Task: estimate the DFT-PBEsol result for Nb2MoSi6 in C222, No. 21 (-2.25% biaxial strain in the (001) plane).
Answer: density of states within about 0.2 eV of the Fermi energy 0.383 states/eV per atom, strain-induced change in total energy 19.95 meV per atom and direction-averaged in-plane stress σip (positive for tension) -10.26 GPa

Task: estimate the DFT-PBE result for CoAg2Cu in R3m, No. 160.
Answer: density of states within about 0.2 eV of the Fermi energy 0.715 states/eV per atom, average vF 4.170 10⁵ m/s, near-EF spin polarization -58.35 % and highest spin magnetic moment among all atomic sites 1.762 μ_B

Q: What does DFT-PBEsol give for AlSb in Pmmn, No. 59 (+1.6% biaxial strain in the (100) plane)?
A: The density of states within about 0.2 eV of the Fermi energy is 0.487 states/eV per atom, the average vF is 7.468 10⁵ m/s, the strain-induced change in total energy is 3.395 meV per atom and the direction-averaged in-plane stress σip (positive for tension) is 1.210 GPa.

Task: estimate the SCAN result for SnSb2Se2Te2 in R-3m, No. 166 (+1.6% biaxial strain in the (0001) plane, other dimensions held).
Answer: density of states within about 0.2 eV of the Fermi energy 0.297 states/eV per atom

Q: What does DFT-PBE give for RuPd2Ni3Si3 in Amm2, No. 38 (+3% biaxial strain in the (001) plane)?
A: The density of states within about 0.2 eV of the Fermi energy is 0.508 states/eV per atom.

Q: What does revPBE give for an ultrathin sheet of TiSSe (+2.4% uniaxial strain in its plane, at right angles to a shortest lattice vector, other dimensions held) (remark: doubtful)?
A: The density of states within about 0.2 eV of the Fermi energy is 0.131 states/eV per atom.

Task: estimate the DFT-PBEsol result for NiPd in R-3m, No. 166.
Answer: density of states within about 0.2 eV of the Fermi energy 1.580 states/eV per atom, average vF 2.965 10⁵ m/s, near-EF spin polarization -76.16 % and highest spin magnetic moment among all atomic sites 0.841 μ_B

Task: estimate the SCAN result for AgInCuSn in Pm (at 1 GPa).
Answer: density of states within about 0.2 eV of the Fermi energy 0.333 states/eV per atom

Task: estimate the revPBE result for hcp Pt in P6_3/mmc, No. 194 (remark: doubtful).
Answer: density of states within about 0.2 eV of the Fermi energy 1.984 states/eV per atom

Task: estimate the r2SCAN+rVV10 result for 1T-NbSe2 in P-3m1, No. 164 (-1% biaxial strain in the (0001) plane).
Answer: density of states within about 0.2 eV of the Fermi energy 0.561 states/eV per atom, average vF 4.855 10⁵ m/s, strain-induced change in total energy 2.289 meV per atom and direction-averaged in-plane stress σip (positive for tension) -1.536 GPa

Task: estimate the DFT (r2SCAN) result for Mn3Zn2Tl in P4/mmm.
Answer: density of states within about 0.2 eV of the Fermi energy 0.454 states/eV per atom, near-EF spin polarization -43.45 % and highest spin magnetic moment among all atomic sites 3.853 μ_B

Q: What does DFT-PBEsol give for NiGe in Pm-3m, No. 221?
A: The density of states within about 0.2 eV of the Fermi energy is 0.486 states/eV per atom and the average vF is 6.634 10⁵ m/s.

Q: What does DFT-PBEsol give for TaNb3N4 in R-3m, No. 166 (at 5 GPa)?
A: The density of states within about 0.2 eV of the Fermi energy is 0.433 states/eV per atom.

Q: What does GFN1-xTB (tight binding) give for Ge2C3 in R3m (-2.25% biaxial strain in the (0001) plane, other dimensions held)?
A: The density of states within about 0.2 eV of the Fermi energy is 0.131 states/eV per atom.

Q: What does rev-vdW-DF2 give for TaSi in Fm-3m?
A: The density of states within about 0.2 eV of the Fermi energy is 0.587 states/eV per atom and the average vF is 6.455 10⁵ m/s.

Q: What does DFT (r2SCAN) give for HfZr2MoSi4 in Pmmm, No. 47?
A: The density of states within about 0.2 eV of the Fermi energy is 0.495 states/eV per atom.

Q: What does DFT-PBEsol give for WSiAs in P4/nmm, No. 129 (on the lattice of NbSiAs)?
A: The density of states within about 0.2 eV of the Fermi energy is 0.512 states/eV per atom.

Task: estimate the DFT-PBE result for W3Mn in Pm-3n, No. 223 (on the lattice of W3Re).
Answer: density of states within about 0.2 eV of the Fermi energy 0.960 states/eV per atom, near-EF spin polarization 57.31 % and highest spin magnetic moment among all atomic sites 1.196 μ_B

Q: What does DFT-PBE give for TiCo2Ga in P4/mmm, No. 123?
A: The density of states within about 0.2 eV of the Fermi energy is 0.697 states/eV per atom and the average vF is 2.709 10⁵ m/s.

Q: What does DFT-PBEsol give for Ti2CoCu in P4/mmm, No. 123?
A: The density of states within about 0.2 eV of the Fermi energy is 1.266 states/eV per atom, the average vF is 2.339 10⁵ m/s and the near-EF spin polarization is 0.56 %.

Q: What does DFT (r2SCAN) give for Cd2Bi in P6/mmm, No. 191 (on the lattice of In2Bi) (remark: doubtful)?
A: The density of states within about 0.2 eV of the Fermi energy is 0.548 states/eV per atom.

Q: What does SCAN give for Nb3Ge in Pm-3m, No. 221?
A: The density of states within about 0.2 eV of the Fermi energy is 0.858 states/eV per atom.

Q: What does DFT (r2SCAN) give for Ge5Sn in P3m1, No. 156?
A: The density of states within about 0.2 eV of the Fermi energy is 0.033 states/eV per atom.

Task: estimate the DFT-PBEsol result for BaNiS2 in P4/nmm, No. 129 (remark: doubtful).
Answer: density of states within about 0.2 eV of the Fermi energy 0.496 states/eV per atom

Task: estimate the DFT-PBE result for NbWSi4 in Amm2, No. 38 (+1.2% biaxial strain in the (010) plane).
Answer: density of states within about 0.2 eV of the Fermi energy 0.595 states/eV per atom and direction-averaged in-plane stress σip (positive for tension) 3.320 GPa

Q: What does DFT-PBE give for YFe2Si2 in I4/mmm, No. 139?
A: The density of states within about 0.2 eV of the Fermi energy is 0.889 states/eV per atom.

Q: What does DFT (r2SCAN) give for TiNbRu2 in P4/mmm, No. 123 (-2.25% uniaxial strain along [110], other dimensions held)?
A: The density of states within about 0.2 eV of the Fermi energy is 0.694 states/eV per atom, the average vF is 3.836 10⁵ m/s, the strain-induced change in total energy is 9.771 meV per atom and the uniaxial tensile stress (negative in compression) is -8.702 GPa.

Task: estimate the DFT-PBEsol result for TiTaSi2 in P-6m2 (+1.12% shear strain between [11-20] and [0001]).
Answer: density of states within about 0.2 eV of the Fermi energy 0.419 states/eV per atom, average vF 6.556 10⁵ m/s, strain-induced change in total energy 0.736 meV per atom and shear component of the stress tensor 1.396 GPa

Q: What does AM05 give for face-centered cubic Ag (remark: doubtful)?
A: The density of states within about 0.2 eV of the Fermi energy is 0.271 states/eV per atom.

Q: What does DFT-PBE give for Mo3Mn3IrCo in Pm, No. 6 (on the lattice of Mo3Mn3IrPt) (remark: doubtful)?
A: The density of states within about 0.2 eV of the Fermi energy is 1.109 states/eV per atom, the near-EF spin polarization is -9.63 % and the highest spin magnetic moment among all atomic sites is 2.438 μ_B.

Q: What does DFT-PBE give for Cu5NiSn2 in Pm, No. 6?
A: The density of states within about 0.2 eV of the Fermi energy is 0.340 states/eV per atom.

Q: What does DFT (LDA) give for SnSiGe2 in P3m1, No. 156 (+3% uniaxial strain along [11-20])?
A: The density of states within about 0.2 eV of the Fermi energy is 0.076 states/eV per atom, the strain-induced change in total energy is 6.671 meV per atom and the uniaxial tensile stress (negative in compression) is 3.009 GPa.